PBEsol predicts that the (010) surface of Rb2Pd3Se4 (Fddd) (5.5 Å film) has a surface energy σ of 0.72 J/m².

PBE gives a slab model of the (10-10) surface of SnCu (~7 Å thick) a mean density of states in a window of roughly ±0.2 eV centred on E_F of 0.519 states/eV per atom.

PBEsol predicts that a (100)-oriented surface of TiVO4 (Cmmm) (6.4 Å thin film) has a largest atomic spin magnetic moment of 0.949 μB.

LDA gives Ga3Te2Se (C2/m) (remark: doubtful: it includes the strain energy of another functional's geometry) a formation enthalpy of -0.38 eV per atom.

HSE06@PBE gives a (10-10)-oriented surface of h-MgO (18.1 Å thin film) an electron affinity of 1.83 eV. As measured, MgO (Fm-3m) has an electron affinity of 1 eV.

LAK gives Ta2Nb2As3P (P1) (remark: doubtful: it includes the strain energy of another functional's geometry) a formation enthalpy of -0.69 eV per atom.

PBEsol predicts that the point defect Pb_Ta (3-fold site) in Ta2NbN3 (P-6) (1 out of 12) has a ΔE_sub of 5.45 eV.

PBEsol predicts that Zr2GeSi3N8 (R-3m) has an atomic volume of 10.3 Å3/atom.